DFT results

We ran DFT (r2SCAN) on Zn4S3Se [Pmm2] and found that its lowest optical phonon at the zone centre (negative if imaginary) is 69.93 cm⁻¹, its mean electronic relative permittivity is 5.671 and its long-wavelength refractive index (mean over directions) is 2.381.
We ran DFT (LDA) on Sn₂SiS₂Se₄ [P3m1] (external pressure of 2 GPa) (remark: doubtful: the gap is so narrow that the bands may be crossed or inverted) and found that its calculated band gap is 0.09 eV.
We ran PET-OMat-S+D3(BJ) (machine-learned potential) on ZnCu₂GeTe₄ [I4̄2m] (remark: without LO-TO splitting) and found that its highest zone-center phonon frequency is 226 cm-1.
When GaInCu₂Se₂S₂ [Fmm2] is calculated with DFT (r2SCAN) (remark: without LO-TO splitting), the highest zone-center phonon frequency is 329 cm-1.
When Zn₄PbSSe₄ [I4̄m2] is calculated with WC, the formation energy is -0.54 eV/atom.
When MgCd4O5 [I-4] (-0.75% uniaxial strain along [001]) is calculated with PBEsol0+SOC, the calculated band gap is 2.23 eV.
When MnCuFe2Pt2Ni6 [I4mm] is calculated with MACE-MPA-0 (machine-learned potential), the bulk modulus is 187 GPa.
When Y2ZrRh3 [P-3m1] is calculated with PET-OMat-S (machine-learned potential) (remark: without LO-TO splitting), the highest zone-center phonon frequency is 184 cm-1.
We ran rMS-RPBEl on SrCO3 [Imm2] (remark: doubtful) and found that its hole mass (harmonic mean over directions) is 3.954 m_e.
We ran MACE-MPA-0 (machine-learned potential) on TaAsO₅ [P4/nmm] and found that its shear modulus (Hill average) is 57.08 GPa, its Young's modulus (Hill average) is 146.0 GPa, its elastic constant C11 is 248.8 GPa, its elastic constant C12 is 63.36 GPa, its elastic constant C13 is 68.87 GPa and its elastic constant C33 is 132.8 GPa.
When SnCd4Se5 [I-4] is calculated with DFT (r2SCAN), the volume is 30.5 Å³/atom.
When PbWF6 [R-3] is calculated with DFT (r2SCAN), the density of states within about 0.2 eV of the Fermi level is 1.790 states/eV per atom, the elastic constant C11 is 8.52 GPa, the elastic constant C12 is 20.58 GPa, the elastic constant C13 is 14.23 GPa, the elastic constant C33 is 30.35 GPa and the elastic constant C44 is 8.91 GPa.